- ZnInGaO4 (R3m), Li on Zn's site, ordered model, charge -1, no free-carrier scattering, 1e20 defects/cm³: r²SCAN + T-matrix and Boltzmann transport (remark: this method missed its lab check on dopants that give free carriers; the real, disordered material conducts heat much less well) mean phonon-defect scattering rate from the mass change alone (0.5 THz) 0.0040 ns⁻¹, mean phonon-defect scattering rate from the mass change alone (1 THz) 0.063 ns⁻¹, mean phonon-defect scattering rate from the mass change alone (1.5 THz) 0.31 ns⁻¹, mean phonon-defect scattering rate from the mass change alone (2 THz) 1.1 ns⁻¹, mean phonon-defect scattering rate from the mass change alone (3 THz) 11 ns⁻¹, mean phonon-defect scattering rate from the mass change alone (4 THz) 26 ns⁻¹
- methylated amorphous SiO2 (a model of SiOCH), with 2.8 Si-CH3 and 1.4 OH per nm², reaction O-[C3H9Si]* + AlCl3 → O-AlCl2* + [C3H9Si]Cl at a full inhibitor layer of (dimethylamino)trimethylsilane (bound by SiMe3(NMe2) + H* → SiC3H9* + C2H7N; 0.7 per nm²), 1.45 nm² cell: HSE06-D3(BJ)//r²SCAN+rVV10 (remark: not checked against measurements; one patch of a glass that a learned potential made; the slab may have a lower form) transition-state energy (relative to the separated reactants) 0.12 eV, activation barrier (from the adsorbed state) 1.37 eV, reaction energy (from the separated reactants to the adsorbed products) -1.13 eV, reaction energy (from the separated reactants to the separated products) 0.06 eV
- clean Ru(0001), (cyclopentadienyl)tris(dimethylamido)hafnium adsorbed on a full inhibitor layer of 1,3-dimethylimidazol-2-ylidene (bound by IMe → C5H7N2* + ½ H2; 3.8 per nm²), 1.57 nm² cell, gas at 10 Pa: transition-state theory on optB88-vdW//r²SCAN+rVV10 (remark: not checked against measurements; with estimated vibrations) log10 of the equilibrium fractional coverage by the intact molecule, ignoring reactions (250 °C) -7.9
- Ta-doped Σ5 (310)[001] symmetric tilt grain boundary of bcc Mo, substituting for Mo 1.2 Å from the boundary plane, one solute atom per 0.78 nm²: r²SCAN (remark: this method missed its lab check) segregation energy from a substitutional site in bulk Mo (negative if bound) 0.20 eV
- Si(111) capped by a monolayer of H, one on each topmost Si, etch step (*Si)SiH2F → *SiF + SiH2(g) (SiH2 leaving), 1.15 nm² cell: RPBE//r²SCAN+rVV10 (remark: r2SCAN+rVV10 missed its lab check on barriers; a structure isn't fully relaxed; the products lie above the transition state; the saddle covers only part of the step) overall barrier (largest rise from any state to a later one, desorption included) 2.50 eV
- unsupported 6-cation-layer (001) slab cleaved from ferroelectric o-HfO2 (Pca21), polar axis c, with 4 H2O taken up on each face and 1 × (H⁺ taken off on the positive face and H⁺ added on the negative face) per 26 Å² cell: HSE06 on r²SCAN+rVV10 geometries (remark: not checked against measurements; some molecules are loosely bound and turn easily; sensitive to the arrangement of H; the k-mesh can miss a band edge) electron affinity (from the bulk band edge, polarization's positive face) 1.26 eV, electron affinity (from the bulk band edge, polarization's negative face) 1.20 eV